When the gas-phase dissociative electron attachment e⁻ + (CH2SiH2)2 → C2H7Si2 (SMILES [CH]1[SiH2]C[SiH2]1) + H⁻ (parent molecule: 1,3-disilacyclobutane) is calculated with ωB97M-V//ωB97X-D3(BJ) (remark: not checked against measurements), the thermochemical threshold at 0 K is 3.43 eV.
When hexafluorobutadiene adsorbed on Mo(110), with half a layer of O in threefold hollows (2×1) (coverage 0.89 per nm², intact) is calculated with vdW-DF2 (remark: a bond of the surface opens), the shortest interfacial C-Mo bond, adsorbate C to substrate Mo is 2.28 Å.
When a Zn atom (neighbours O at 1.86, 1.96 and 1.98 Å; nearest metal Zn at 2.87 Å; 2.13 Å from the defect) at an O vacancy (charge +1; the missing O was bonded to 1 In, 1 Ga and 1 Zn; nearest metals In at 1.8 Å, Zn at 2.1 Å, Ga at 2.8 Å, In at 3.0 Å and Ga at 3.3 Å) in low-density non-crystalline InGaZnO4 (mass density 5.24 g/cm³) is calculated with LAK on r2SCAN geometries (remark: not checked against measurements; a learned potential made the glass; the isotropic part lacks core polarization; this form is never the stable one in HSE06), the contact hyperfine coupling to the Zn-67 nucleus is -0.3 MHz, the ⁶⁷Zn hyperfine tensor eigenvalue closest to zero is -1.1 MHz, the intermediate-magnitude principal value of the ⁶⁷Zn hyperfine tensor is -3.2 MHz and the ⁶⁷Zn hyperfine tensor eigenvalue of greatest magnitude is 3.4 MHz.
When an O vacancy near the interface of amorphous Al2O3 on amorphous InGa3Zn2O8 (6.7 Å into the amorphous InGa3Zn2O8 from interface 2, total charge 0, reaction: the O vacancy + H2 → 2 H on its cations) is calculated with HISS (remark: one path at one site in one model; not checked against measurements), the activation barrier in the forward direction is 1.30 eV, the reverse energy barrier is 0.95 eV and the reaction energy is 0.35 eV.
When the Mo interstitial in monoclinic HfO2 (charge -1, spin 1/2, about C1 symmetry, nucleus: Hf with 7 O at 2.04 to 2.25 Å, 5.28 Å from the atom with the most spin) is calculated with DD-PBE0 on HSE06 geometries (remark: hardly checked against measurements for such a metal; the isotropic part lacks core polarization), the isotropic hyperfine coupling constant of ¹⁷⁷Hf is 6.12 MHz and the ¹⁷⁷Hf anisotropic hyperfine parameter b (A∥ = a + 2b) is 0.66 MHz.
We ran DFT-LDA on polar orthorhombic (Pca21) HfO2 with Ti on 12.5% of the cation sites (stress-free, one quasi-random Hf28Ti4O64 cell, uniform polarization reversal with oxygen crossing the cation planes, through Pbcm) (remark: not checked against measurements) and found that its ferroelectric switching barrier is 131.8 meV per formula unit, its E_reversed − E_initial (dopants fixed in place) is -0.1 meV per formula unit and its half of the polarisation reversal 2P_s along the c-axis is 67.6 μC/cm2.
We ran rev-vdW-DF2//PBE0-D3(BJ) on the gas-phase reaction BH2OCH(CH2N(CH3)2)(CH3) → CH3N(CH3)CH2CHCH2 + BH2OH (remark: not checked against measurements) and found that its 298 K enthalpy of reaction is 110.5 kJ mol⁻¹.
When the reaction Al(iBu)3 → C12H26Al* + H* (by C-H scission; Al(iBu)3 = triisobutylaluminium) on bare W(110) slab (1.48 nm² cell, gas at 10 Pa) is calculated with transition-state theory on r2SCAN+rVV10 (remark: this method missed its lab check on sticking probabilities; with estimated vibrations), the k_B T² d ln k/dT for the reaction from the adsorbed state at 250 °C is 0.37 eV, the log10 of the pre-exponential factor for the reaction from the adsorbed state in s⁻¹ at 250 °C is 13.5, the log10 of the forward rate constant from the adsorbed state (s⁻¹) at 250 °C is 10.0, the log10(k_−1/s⁻¹) for the reverse step at 250 °C is -1.5 and the lg of the reactive collision probability at the surface at 250 °C is 0.0.
When the reaction [C5H7O2]* + MoCl5 → Cl* + [C5H7O2]MoCl4* at a full inhibitor layer of acetylacetone (enol) (bound by Hacac + OH* → C5H7O2* + H2O; 2.8 per nm²), less one molecule per cell, on Cu2O(100) with 5.6 bridging OH/nm² (model of native copper oxide) (1.43 nm² cell, gas at 10 Pa) is calculated with transition-state theory on optB88-vdW//r2SCAN+rVV10 (remark: not checked against measurements; its electronic state is in doubt; other bonds change too; the product can fall back, so it assumes a further step that takes 1 s; with estimated vibrations), the log10 of the net turnover frequency in s⁻¹ at 250 °C, neglecting competing reactions is -9.4, the log10 of the net turnover frequency in s⁻¹ at 400 °C, neglecting competing reactions is -7.3 and the log10 of the net turnover frequency in s⁻¹ at 550 °C, neglecting competing reactions is -6.1.
We ran scalar-relativistic r2SCAN on an isolated pair of neutral Be and Os atoms (lowest electronic state found, spin-unrestricted) and found that its ⟨S^2⟩ at 0.45 Å separation is 0.00, its ⟨S^2⟩ at 0.5 Å separation is 0.00, its ⟨S^2⟩ at 0.6 Å separation is 0.00, its ⟨S^2⟩ at 0.7 Å separation is 0.00, its ⟨S^2⟩ at 0.8 Å separation is 0.00 and its ⟨S^2⟩ at 0.9 Å separation is 0.00.
When a substrate-free layer, 0.61 nm thick, parallel to the (111) plane of CoSi2 (Fm-3m, No. 225) (6 atomic layers, both faces Si-terminated and cut 0.77 Å above the next Co layer, with 8.2 N atoms/nm² adsorbed in an ordered layer on the top face, 300 K, current along [1-21]) is calculated with PBEsol on rescaled r2SCAN geometries (remark: not checked against measurements), the ballistic conductance per width G/W at -0.2 eV relative to the Fermi level is 6.48 G₀/nm, the ballistic conductance per width G/W at -0.1 eV relative to the Fermi level is 5.83 G₀/nm, the ballistic conductance per width G/W at +0.1 eV relative to the Fermi level is 4.65 G₀/nm and the ballistic conductance per width G/W at +0.2 eV relative to the Fermi level is 3.97 G₀/nm.
We ran DD-r2SCAN on the Ti interstitial in GaN (net spin 1 μB at charge +3 and 2 μB at charge +2) (remark: one vibration describes it poorly; such values missed their lab check) and found that its Huang–Rhys factor S for relaxation in charge state +3 from the geometry of charge state +2 is 37, its effective vibrational quantum ħΩ at charge +3 along the generalized coordinate Q between charge states +3 and +2 is 20 meV, its Huang–Rhys factor S for relaxation in charge state +2 from the geometry of charge state +3 is 48, its effective vibrational quantum ħΩ at charge +2 along the generalized coordinate Q between charge states +3 and +2 is 20 meV, its free-to-bound emission linewidth at 0 K (electron capture in charge state +3) is 0.34 eV and its emission bandwidth at 0 K for hole capture by a center of charge +2 is 0.29 eV.
When P on In's site near the interface of Al2O3 on In-terminated InP(001) (0.9 Å into the InP from interface 1, the upper cation-terminated (001) face of InP against Al2O3, at a site bonded to 3 O + 2 P) is calculated with HSE (remark: one site in one model; shallow levels aren't counted), the q(E_F = E_VBM), InP is 0.00 e and the lowest-energy charge state with the Fermi level at the InP CBM is -1 e.
When CH3C(O)NCH on Ni(111) is calculated with rev-vdW-DF2, the net Bader charge of the adsorbate is -0.65 e, the Δφ on adsorption at 0.85 nm² per adsorbate is -1.21 eV and the largest harmonic frequency of the adsorbed species is 3069 cm-1.
We ran r²SCAN on the 10 O atoms (those within 4 Å of the defect) at interstitial H (charge -1; as H on metal; nearest metals Zn at 1.7 Å, Zn at 1.7 Å, Ga at 2.8 Å, Zn at 3.0 Å and In at 3.1 Å) in a-In–Ga–Zn–O with cation ratio In:Ga:Zn = 5:1:6 (remark: not checked against measurements; a learned potential made the glass; usually not the lowest form at this charge; without the cell's charged background, about 0.2 eV higher per unit of positive charge) and found that its average O 1s XPS binding-energy shift (initial-state approximation, referenced to the same atoms without the defect) is -0.04 eV.
When 4H-PbHfO3 (stress-free) is calculated with DFT-LDA (remark: not checked against measurements; the 4H hexagonal cell's phonons weren't tested), the E_rel (perovskite reference) is 478.2 meV per formula unit.
When an O atom (bonded to 2 Si at 1.61 to 1.63 Å with an angle of 121°; 5.8 Å into the amorphous SiO2 from the interface) in a stack of a-Y2O3 on a-SiO2 is calculated with PBEsol ΔSCF on HSE06 geometries (remark: atoms' shifts narrowly missed their lab check; one small model of the interface; includes this model's interface dipole), the core-level shift (CLS) of O 1s from its mean binding energy at interior sites of the amorphous Y2O3 is 3.07 eV, the initial-state O 1s CLS (vs. a-Y2O3 interior average) is 1.23 eV and the ΔBE(O 1s) from final-state screening (vs. a-Y2O3 interior average) is 1.84 eV.
We ran r2SCAN with HSE06 band edges on an Ag dopant on a Ga site in alpha-Ga2O3 (in the growth that favours it most, with chemical potentials relative to the elements of 0 eV for Ag and -3.53 eV for Ga) (remark: not checked against measurements) and found that its formation energy in the +2 charge state with the Fermi level at the valence band maximum is -0.03 eV, its formation energy in the +1 charge state with the Fermi level at the valence band maximum is 1.14 eV, its formation energy in the 0 charge state with the Fermi level at the valence band maximum is 2.73 eV, its formation energy in the -1 charge state with the Fermi level at the valence band maximum is 5.51 eV, its formation energy in the -2 charge state with the Fermi level at the valence band maximum is 8.90 eV and its formation energy with the Fermi level at midgap is 2.73 eV.
When the Ru interstitial in rhombohedral YOF is calculated with r2SCAN with HSE06 band edges (remark: a lower state may be missing; less sure for a partly filled d or f shell; an unsure finite-size correction; the carriers may be the host's own; a charge may not be stable; the host's gap may be too narrow), the E(5+/4+) - E_VBM is 0.39 eV, the E_CBM - E(5+/4+) is 6.25 eV, the E(4+/3+) - E_VBM is 0.57 eV and the E_CBM - E(4+/3+) is 6.07 eV.
When the H⁻ + Ta(O)H⁺ ion-pair channel of gas-phase Ta(O)H2 under electron impact is calculated with B2GP-PLYP-D3(BJ)//ωB97X-D3(BJ) (remark: not checked against measurements; a ground state's spin is unsure), the thermochemical threshold at 0 K is 10.35 eV.
We ran ωB97M-V/SMD//B3LYP-D4 with no outer waters on the aqueous conversion of [In(C2H7O7P2)(H2O)4]²⁺ (octahedral, singlet, ligand bound by 2 phosphoryl O, protonated at alcohol O and phosphoryl O ×3) to [In(C2H7O7P2)(H2O)6]²⁺ (pentagonal bipyramidal, singlet, ligand bound by 1 phosphoryl O, protonated at alcohol O and phosphoryl O ×3) (balanced by liquid water; ligand, in any protonation state: 1-hydroxyethane-1,1-diphosphonate) (remark: not checked against measurements) and found that its ΔG°(25 °C) is 32.2 kJ mol⁻¹.
We ran r2SCAN+rVV10//rev-vdW-DF2 on SiHOCH(CH2N(CH3)2)(CH3) adsorbed on Ni/Si-terminated NiSi(010) (axes b < a < c) (remark: the same calculation in rev-vdW-DF2 missed its lab check) and found that its E_form relative to CH4, NH3, H2O, SiH4 and H2 gases is 2.11 eV.
We ran GGA-PBEsol on substitutional P solute on the Ru site at the core of a basal-slip ⟨a⟩ edge dislocation in Ru (P63/mmc, No. 194) (Burgers vector 1/3⟨11-20⟩, line along ⟨1-100⟩, glide plane (0001), one defect per 9.3 Å of line) and found that its shortest interatomic distance to P in the bulk crystal is 2.62 Å and its Löwdin charge of P in the bulk is -0.13 e.
When a Si dopant on a N site in AlN (net spin 1 μB at charge +4 and 2 μB at charge +3) is calculated with HSE (remark: it has rearranged away from the named sites; one charge is never the lowest (negative U); an unsure charge correction; one vibration describes it poorly; such barriers missed their lab check, and real ones can be far lower), the nonradiative electron capture barrier in the Marcus approximation, charge state +4 before capture is 1.25 eV, the classical barrier for hole capture at charge state +3 (configuration-coordinate diagram) is 0.02 eV and the Marcus hole-capture barrier, q = +3 is 0.04 eV.
When an In atom (neighbours O at 2.12, 2.13, 2.14, 2.15 and 2.18 Å; nearest metal In at 2.99 Å; 2.16 Å from the defect) with the most spin in its sphere at an O vacancy (charge +1; the missing O was bonded to 4 In; nearest metals In at 2.2 Å, In at 2.3 Å, In at 2.5 Å, In at 2.7 Å and Ga at 3.3 Å) in a-In–Ga–Zn–O with cation ratio In:Ga:Zn = 4:1:1 is calculated with LAK on r2SCAN geometries (remark: not checked against measurements; a learned potential made the glass; it may ionize in a larger cell; the isotropic part lacks core polarization; this form is never the stable one in HSE06), the A_iso(¹¹⁵In) is 1304 MHz, the smallest-magnitude principal value of the ¹¹⁵In hyperfine tensor is 1252 MHz, the second-strongest principal hyperfine coupling to the indium-115 nucleus is 1254 MHz and the ¹¹⁵In A-tensor principal value (largest by absolute value) is 1405 MHz.
When the protonolysis channel of the gas-phase RhCl(CO)2 + (CH3)2NNH2 reaction leading to Rh(CH3N(CH3)NH)(CO)2 + HCl is calculated with ωB97X-D3(BJ), the Rh–Cl bond distance (reacting bond, first reactant) is 2.24 Å, the Mayer bond order of the first reactant's reacting rhodium–chlorine bond is 0.84, the q(Rh) (Hirshfeld, reactant 1) is 0.27 e, the d(H–N) of the reacting bond in the second reactant is 1.01 Å and the H-N Mayer BO (reacting bond, reactant 2) is 0.99.
We ran scalar-relativistic CCSD(T) on the Ru + Xe system (two neutral atoms in free space) (lowest electronic state found, head-on collision, by centre-of-mass energy) (remark: not checked against measurements; less sure, as one determinant describes the pair poorly) and found that its distance of closest approach r_0 at E = 1000 eV is 0.718 Å.
We ran r²SCAN on an O atom (neighbours Ga at 1.85 Å (which has 4 O), Zn at 2.07 Å (5 O), In at 2.26 Å (5 O), Zn at 2.41 Å (4 O); 2.43 Å from the defect) at an O vacancy (charge +1; the missing O was bonded to 1 Ga and 2 Zn; nearest metals Zn at 1.6 Å, Ga at 1.8 Å, Zn at 2.4 Å, Zn at 2.6 Å and Ga at 2.8 Å) in a-In–Ga–Zn–O with cation ratio In:Ga:Zn = 1:3:6 (remark: not checked against measurements; a learned potential made the glass; this form is never the stable one in HSE06) and found that its contact hyperfine parameter for O-17 is -52.8 MHz, its smallest-magnitude principal value of the ¹⁷O hyperfine tensor is -37.5 MHz, its ¹⁷O hyperfine tensor eigenvalue of second-largest magnitude is -37.5 MHz and its oxygen-17 principal hyperfine parameter A of largest magnitude is -83.2 MHz.
When the reaction Ir(MeCp)(cod)* → Ir(cyclo[C(CH2)CHCHCHCH])(cod)* + H* on Ir(111) precovered with 1.2 (MeCp) per nm² (1.61 nm² cell, cod: 1,5-cyclooctadiene) is calculated with rev-vdW-DF2, the stretched C-H bond length in the TS geometry (bond breaking) is 1.43 Å, the magnitude of the TS imaginary frequency with the slab atoms held fixed is 825 cm-1, the net QTAIM charge on the adsorbate in the transition state is 0.18 e and the ZPE difference between transition state and initial state is -0.10 eV.
We ran r2SCAN+rVV10 on an unsupported 3-cation-layer Hf0.5Zr0.5O2 (110) slab cleaved from the tetragonal P42/nmc phase (indexed on a 3.6 × 3.6 × 5.2 Å cell, Hf and Zr in alternate planes, bare) (remark: not checked against measurements) and found that its relative energy of the parent bulk polymorph, referenced to bulk monoclinic P21/c is 94.9 meV per cation.
We ran HSE on a Cd dopant on a C site in 3C-SiC and found that its nearest-neighbour Cd–Si distance, charge state +4 is 2.41 Å, its off-centre displacement of the Cd atom at charge +4 is 0.01 Å, its nearest-neighbour Cd–Si distance, charge state +3 is 2.36 Å, its off-centre displacement of the Cd atom at charge +3 is 0.35 Å, its nearest-neighbour Cd–Si distance, charge state +2 is 2.35 Å and its off-centre displacement of the Cd atom at charge +2 is 0.41 Å.
We ran DD-PBE0 on (O2)_i in amorphous In–Ga–Zn–O (In:Ga:Zn = 2:1:3) (at a site beside a void where it rests at charge 0 as a triplet O2 molecule, with O bonded to In at 2.63 Å, and O bonded to no metal) (remark: a learned potential made the glass; not checked against measurements, and a related check on crystals missed; one site in one model) and found that its E_CBM - E(0/2-) is 1.03 eV, its E_CBM - E(0/-) is 1.04 eV and its E_CBM - E(-/2-) is 1.02 eV.